DFT results

wurtzite lithium bromide, under 4.5 GPa pressure by WC → average electron effective mass 0.38 m_0
nitrogen [P-1, #2], uniaxial strain ∥ [010]: +0.75% by rev-vdW-DF2 → average electron effective mass 1.35 m_0
strontium pyrotantalate [Cmc2_1, #36], uniaxial strain ∥ [010]: -0.75% by r²SCAN → average electron effective mass 0.76 m_0
Zn2Si2P3As [C2, #5] by r²SCAN (remark: doubtful) → average electron effective mass 0.35 m_0
Na3Ba3As2Bi [P-62m, #189] by BEEF-vdW → average electron effective mass 0.10 m_0
TiHfSr2O6 [I4/m, #87], +1.5% shear deformation between [001] and [110] by r²SCAN (remark: doubtful) → average electron effective mass 0.81 m_0
Cd3MgSSe3 [P3m1, #156], (0001) plane strained biaxially by -3% by GGA-PBEsol → average electron effective mass 0.11 m_0
Ag5Se2Cl [C2/m, #12] by MVS → average electron effective mass 0.28 m_0
scandium niobate [Cmmm, #65], uniaxial strain ∥ [100]: +0.8% by DFT-LDA → average electron effective mass 0.78 m_0
Na2SeS [P6_3mc, #186], (10-10) plane strained biaxially by -0.8% by LMBJ → average electron effective mass 0.60 m_0
C22H32Se4 [P-1, #2], lattice parameters set to C22H32S4 values by rVV10 (remark: doubtful) → average electron effective mass 3.55 m_0
PbZrO3 [Pbam], +3% biaxial strain in the (001) plane by r²SCAN+rVV10 → average electron effective mass 0.39 m_0